DFT results

## CsVOBrCl3 [P1]
HSE06 results
remark: without LO-TO splitting
highest optical phonon frequency at Γ: 1118 cm-1

## CdIn2PbO6 (cadmium indium lead oxide) [R3, no. 146]
SevenNet-l3i5 (machine-learned potential) results
remark: without LO-TO splitting
highest optical phonon frequency at Γ: 533 cm-1